Computed values

orthorhombic BaPbHf2O6 [Amm2]; GGA-PBE; m_h* (harmonic average over directions) 1.618 m₀
triclinic Na7LiB4O10 [P1], -2% biaxial strain in the (001) plane; GGA-PBE (remark: doubtful); m_h* (harmonic average over directions) 6.936 m₀
rhombohedral LiBiTi2O6 [R3], +1% biaxial strain in the (0001) plane; r²SCAN+SOC; m_h* (harmonic average over directions) 2.481 m₀; energy relative to the unstrained structure 1.916 meV/atom; average in-plane stress (σ_xx + σ_yy)/2 (tensile > 0) 2.639 GPa
trigonal MgZnSSe [P3m1]; PBEsol+U; m_h* (harmonic average over directions) 0.451 m₀